Calculated properties

the exchange reaction Al(C2H5)3(g) + BH3(g) → AlH(C2H5)2(g) + BH2CH2CH3(g) was studied in r2SCAN-D4//ωB97X-D3(BJ) (remark: not checked against measurements), where its reaction enthalpy at 298 K equals -23.0 kJ/mol.
Within HSE06 on r2SCAN geometries, a Zn atom (bonded to 4 O; 3.70 Å from the defect) at interstitial H (charge -1; as a hydroxyl; nearest metals Zn at 2.3 Å, In at 2.6 Å, Ga at 2.7 Å, In at 2.8 Å and Ga at 2.8 Å) in amorphous mixed oxide of indium, gallium and zinc in the atomic proportions 1:1:4 (remark: such values missed their lab check; a learned potential made the glass; it may ionize in a larger cell; metals trap two of the electrons, and in HSE06 such forms are almost never as stable as charge +1) is found to have a quadrupole coupling C_Q of ⁶⁷Zn of 20.3 MHz.
Within rev-vdW-DF2, an ordered monolayer of the thiol C10H5F17S (R-SH → RS* + H*, R = 1H,1H,2H,2H-perfluorodecyl, H* on a surface anion) on pristine m-HfO2(001) (molecular coverage 1.9 nm⁻², 1 per periodic cell) (remark: this kind of calculation missed its lab check; such changes were mostly too negative) is found to have a change in work function on coating (the step in the vacuum level, with no band bending) of -0.30 eV.
Se replacing O in alpha-Al2O3 was studied in G0W0 from r2SCAN + r2SCAN relaxation energies (remark: the host's gap may be too narrow; not converged with the cell's size; not checked against measurements), where its transition level above valence band (+1/0) equals 3.00 eV.
Within B2GP-PLYP-D3(BJ)//ωB97X-D3(BJ), electron-impact ion-pair formation from gas-phase CH2FCH2 giving C2H3F⁺ and H⁻ (parent molecule: 2-fluoroethyl radical) (remark: not checked against measurements) is found to have a thermochemical threshold energy at 0 K of 11.00 eV.
An O atom (bonded to 3 In; 3.86 Å from the defect) at interstitial H (charge -1; as a hydroxyl; nearest metals In at 2.6 Å, Ga at 2.6 Å, Ga at 2.8 Å, In at 2.8 Å and In at 3.1 Å) in amorphous mixed oxide of indium, gallium and zinc in the atomic proportions 10:1:1 was studied in LAK on r2SCAN geometries (remark: such values missed their lab check; a learned potential made the glass; it may ionize in a larger cell; metals trap two of the electrons, and in HSE06 such forms are almost never as stable as charge +1; includes a lasting rearrangement of the glass), where its quadrupole coupling C_Q of ¹⁷O equals 4.09 MHz.
the gas-phase reaction CH3NC(CH3)NCO → CH3NCCH2 + NHCO was studied in transition-state theory on r2SCAN-D4//ωB97M-V with Lindemann falloff (remark: the same calculation in ωB97M-V missed its lab check on main-group rates), where its log10 of the rate constant in s⁻¹ (300 °C, in 100 Pa of N2) equals -1.8.
Within DFT (PBEsol), 12.5% Ce-substituted polar orthorhombic HfO2 (Pca21) with layer-by-layer dopant filling of adjacent cation planes normal to b (0 GPa, relaxed Hf28Ce4O64 supercell, single domain, 1-axis on the long axis, 3-axis on the polarization vector as defined from cubic fluorite) (remark: not checked against measurements) is found to have an elastic constant C11 of 361 GPa, an elastic constant C22 of 384 GPa, an elastic constant C33 of 376 GPa, an elastic constant C23 of 136 GPa, an elastic constant C13 of 123 GPa and an elastic constant C12 of 147 GPa.
Within r2SCAN on HSE06 geometries, the vacancy–H complex (V(N)–H(i)) in AlN (charge +1, spin 1/2, about C1 symmetry, nucleus: Al with 1 H at 1.79 Å and 3 N at 1.84 to 1.85 Å, 3.43 Å from the atom with the most spin) (remark: this charge is never the stable one) is found to have a quadrupole coupling eQVzz/h of ²⁷Al of 18.6 MHz and a net spin on the atom (in its Voronoi cell) of 0.016 electrons.
Within rev-vdW-DF2, the band of the antisymmetric deformation of SiH3 bonded to Si (2 modes per cell) at the reacting site after the step SiH4(g) → SiH3* + H* (at the two atoms of one dimer (bare Si and bare Si)) on clean Si0.5Ge0.5(001)-2×1 (2.5 nm² per periodic cell) (remark: the product may have lower forms) is found to have a harmonic wavenumber (intensity-weighted mean) of 903 cm-1.
The reaction Zr-O + H2O → Zr-OH + H-O of one molecule with one Zr-O bond in amorphous ZrSiO4 (at one 2.02 Å bond picked for a low product, with the attacked Zr bonded to 6 O, and the leaving O to 3 Zr at angles of 92° and 159° to the bond) was studied in r2SCAN+rVV10 (remark: a learned potential made the glass; other bonds change too; rough, as the saddle's unstable mode wasn't resolved; the attacked bond doesn't fully break; a higher saddle may lie on the way), where its zero-point correction to the transition-state energy (relative to the free gas and the empty glass) equals 0.11 eV.
Mo at an W site in a-W64B20N16 (averaged over sites) was studied in DFT (r2SCAN) (remark: not checked against measurements; a learned potential made the glass), where its substitution energy (against bulk Mo and bulk W) equals -0.24 eV.
Within r2SCAN ΔSCF on r2SCAN+rVV10 geometries, a Cl atom (bonded to Si of the surface) of reacted SiH2Cl2 (split into ClH2Si (on Ni and Si) and Cl (on Si)) on bare NiSi(010), in the setting Pnma, whose b is the shortest axis (coverage 0.89 per nm²) (remark: its lab check passed, but had no case like this; the thin slab distorts; the surface is metastable, as it has a lower form; other products may be lower) is found to have a core-level Cl 2p3/2 binding energy (from the Fermi level, calibrated to one measured line) of 198.77 eV.
Within DFT (r2SCAN), the Be–H complex (Be(C)–H(i)) in C (space group Fd-3m) (charge -1, Cs symmetry, atom: the defect's H, with 1 C and 1 Be as neighbours) is found to have a single-atom (Einstein) wavenumber (stiffest axis, with all other atoms held) of 2768 cm-1, a single-atom (Einstein) wavenumber (middle axis, with all other atoms held) of 1907 cm-1 and a single-atom (Einstein) wavenumber (softest axis, with all other atoms held) of 980 cm-1.
the gas-phase reaction NbHF4 → NbF4 + H was studied in ωB97M-V//PBE0-D3(BJ) (remark: not checked against measurements), where its bond dissociation enthalpy at 298 K equals 227.3 kJ/mol, its Gibbs energy of reaction at 298 K and 1 bar equals 192 kJ/mol, its Gibbs energy of reaction at 500 K and 1 bar equals 168 kJ/mol and its Gibbs energy of reaction at 700 K and 1 bar equals 143 kJ/mol.
Within r2SCAN-D4/SMD//B3LYP-D4, hydrolysis of Si(OSiH3)(OH)2–OSiH3 (a cluster mimicking SiO2) at the Si–O bond promoted by HF(aq) (3 extra explicit H2O, [etchant] = 1 M, associative pathway) (remark: this method missed its lab check) is found to have a Gibbs energy of the reactant complex relative to the separated reactants (25 °C) of 13.1 kJ/mol, a Gibbs energy of the first transition state relative to the separated reactants (Si-O forms, 25 °C) of 63.1 kJ/mol, a Gibbs energy of the first intermediate relative to the separated reactants (adduct, 25 °C) of 58.0 kJ/mol, a Gibbs energy of the second transition state relative to the separated reactants (3 H transfers, 25 °C) of 77.0 kJ/mol, a Gibbs energy of the second intermediate relative to the separated reactants (adduct, 25 °C) of 82.7 kJ/mol and a Gibbs energy of the third intermediate relative to the separated reactants (adduct, 25 °C) of 83.3 kJ/mol.
A Ga atom (neighbours O at 1.84, 1.87, 1.88 and 1.92 Å; nearest metal Ga at 2.82 Å; 2.29 Å from the defect) at an O vacancy (charge +2; the missing O was bonded to 1 Ga and 3 Zn; nearest metals Ga at 2.3 Å, Zn at 2.6 Å, Zn at 3.1 Å, Zn at 3.5 Å and Ga at 3.6 Å) in low-density amorphous structure of InGaZnO4 at 5.53 grams per cubic centimetre was studied in LAK ΔSCF on r2SCAN geometries (remark: not checked against measurements; a learned potential made the glass; without the cell's charged background, about 0.2 eV higher per unit of positive charge), where its core-level Ga 2p binding-energy shift (relative to its element's mean in the defect-free film) equals 0.70 eV.
Within DFT (PBEsol), a Ga-vacancy complex (Ga(Ti)–V(Ti)) in α-Ti (at the global minimum of its migration energy profile) is found to have a local moment on the solute of 0.0 μB and a change in the total moment from the defect of 0.0 μB.
the gas-phase reaction Ti(NMe2)(OMe)3 → Ti(NMe2)(OMe)2 + OMe was studied in PBE0-D3(BJ) (remark: not checked against measurements), where its bond dissociation enthalpy at 298 K equals 378.3 kJ/mol and its reaction entropy at 298 K and 1 bar equals 166 J/(mol K).
Within r2SCAN+rVV10, one W atom on free-standing monolayer 1H-MoS2 with O in place of one S of the upper face (where it lands from above) (remark: the atom pulls one of the sheet's from its place) is found to have a Bader charge of W of 1.14 e, a Hirshfeld moment of W of 2.21 μB, a net spin moment of 4 μB, a shortest W-O distance of 2.02 Å, a shortest W-S distance of 2.23 Å and a shortest W-Mo distance of 2.62 Å.
Within dielectric-dependent range-separated hybrid r2SCAN, a single K atom adsorbed on a suspended 2H-MoS2 monolayer (remark: a shallow level, mostly set by the cell's size; depends on the cell's size; such values missed their lab check) is found to have a transition level above valence band (+1/0) of 2.06 eV, a transition level below conduction band (+1/0) of 0.70 eV and a transition level relative to the vacuum level (+1/0) of -4.60 eV.
Within rev-vdW-DF2, a single Nb-for-W substitution in a freestanding 2H-WS2 monolayer strained in plane to εxx = εyy = +4% (remark: such values missed their lab check) is found to have a transition level above valence band (0/-1) of 0.46 eV, a transition level below conduction band (0/-1) of 0.54 eV and a transition level relative to the vacuum level (0/-1) of -5.28 eV.
the reaction PH(CF3)(g) + e⁻ → P(CF3)⁺(g, rearranged) + H⁻(g) + e⁻ was studied in B2GP-PLYP-D3(BJ)//ωB97X-D3(BJ) (remark: not checked against measurements), where its thermochemical threshold energy at 0 K equals 10.87 eV.
Within PW6B95-D3(BJ)//ωB97X-D3(BJ), the exchange reaction Rh(CH2CHCH2)3(g) + AlCl3(g) → Rh(CH2CHCH2)2Cl(g) + Al(CH2CHCH2)Cl2(g) (remark: not checked against measurements) is found to have a transition-state enthalpy at 298 K (relative to the separated reactants, singlet path, step 1 of 2) of -61.3 kJ/mol.